monoclinic Cl1 Cu1 H1 O1 [P2₁/c, #14] / constrained RPA (on PBEsol's bands without spin) / U_cRPA (frontier d bands) 3.1 eV / intra-atomic exchange parameter J_cRPA for the frontier d states 0.40 eV / U/W (cRPA, frontier d bands) 2.29 / ratio of the intersite electron-transfer energy cost to the hopping-induced orbital broadening 2.34